With rev-vdW-DF2//r2SCAN+rVV10, we obtain for the reaction [C3H7O]* + Ru(EtCp)2 → EtCp* + [C3H7O]Ru(EtCp) (Ru(EtCp)2 = bis(ethylcyclopentadienyl)ruthenium) at a full inhibitor layer of isopropanol (bound by iPrOH → C3H7O* + ½ H2; 3.4 per nm²), less one molecule per cell, on bare copper(111) (1.48 nm² cell) (remark: not checked against measurements) a reaction energy (from the separated reactants to the separated products) of 2.06 eV.
With r2SCAN+rVV10, we obtain for the reaction C5H7N2* + H2O → IMe + OH* at a full inhibitor layer of 1,3-dimethylimidazol-2-ylidene (bound by IMe → C5H7N2* + ½ H2; 3.4 per nm²) on bare W(110) (1.48 nm² cell) (remark: this method missed its lab check on layers' densities and losses) a reaction energy (from the separated reactants to the separated products, with the surface annealed) of 0.85 eV.